| compound | space group | case | theory | remark | substitution energy E_sub [eV] |
|---|---|---|---|---|---|
| triclinic ZnHgCd2Se4 | P1 | Cu at the Hg position (CuHg), 1 in 4 | LDA | doubtful: it includes the strain energy of another functional's geometry | 0.9 |